## Co-Au-Cu-In compound Co2AuCu2In (space group No. 156)
MS-B86bl results
DOS within ~0.2 eV of EF: 0.741 states/eV per atom
spin polarization around the Fermi energy: -57.16 %
largest on-site spin moment: 1.591 μ_B

## Cl (space group Cmce), at 3 GPa
G0W0+BSE results
EB of the lowest-lying direct exciton: 2.116 eV
spectral position of the lowest-energy bright exciton: 5.410 eV
refractive index at 589 nm including excitonic effects: 1.905

## Nb-Ru-Co compound NbRuCo4 (space group No. 216), biaxially strained by +1.5% in the (111) plane, cell otherwise fixed
GGA-PBEsol results
calculated electronic band gap: 0.00 eV

## SeOCl2 (space group Pca21)
SevenNet-0+D3(BJ) (machine-learned potential) results
volume: 22.1 Å³/atom

## lead magnesium mercury telluride (Pb3MgHg2Te6) (space group No. 65)
HSE results
DOS within ~0.4 eV of EF: 0.262 states/eV per atom

## Y2Mn2Ga2B (space group C2/m), +1% biaxial strain in the (100) plane, other dimensions held
HISS results
remark: doubtful: it relaxed to a cell whose proportions differ from the given one's by over 8%
DOS within ~0.2 eV of EF: 0.249 states/eV per atom
energy relative to the unstrained structure: 2.416 meV atom⁻¹
average in-plane stress (tensile positive): 2.334 GPa

## Ti2TaC (space group P63/mmc)
PET-OMat-S (machine-learned potential) results
formation energy per atom: -0.43 eV atom⁻¹

## Pb3CdS2SeTe (space group No. 107), lattice parameters set to MgPb3S2SeTe values
revTPSS results
calculated electronic band gap: 0.00 eV